Calculations on W3Mo2C5 [No. 187] with SevenNet-0 (machine-learned potential) yield a bulk modulus of 380 GPa.
Calculations on InTe (indium(II) telluride) [No. 225] with r²SCAN yield a bulk modulus of 46 GPa. Measurements on InTe (Fm-3m) find a bulk modulus of 69.7 GPa (6-coordinate).
Calculations on Li2SrSe2 [No. 164] with GGA-PBEsol yield a bulk modulus of 39 GPa.
Calculations on Ba2SbAsO6 [Fm-3m] with MACE-MPA-0+D3(BJ) (machine-learned potential) yield a bulk modulus of 128 GPa.
Calculations on Sc4As3Se [No. 65] with PET-MAD-S 1.6 (machine-learned potential) yield a bulk modulus of 83 GPa.
Calculations on Nb2SiSb3 [P-4m2] with SevenNet-l3i5 (machine-learned potential) yield a bulk modulus of 146 GPa.
With GGA-PBEsol, we obtain for KZn4P2As [No. 123] a bulk modulus of 41 GPa.
Calculations on LiSnGaF6 [No. 149] with GGA-PBEsol yield a bulk modulus of 63 GPa.
With GGA-PBEsol, we obtain for Pt6ZnSb [No. 225] a bulk modulus of 234 GPa.
Calculations on HfNbCN [P4/mmm] with PET-OMAD-S (machine-learned potential) yield a bulk modulus of 259 GPa.
With GGA-PBEsol, we obtain for HfTaMo2 [No. 123] a bulk modulus of 200 GPa.
Calculations on Ba2AlNbO6 (barium aluminum niobate) [No. 123] with GGA-PBEsol yield a bulk modulus of 169 GPa.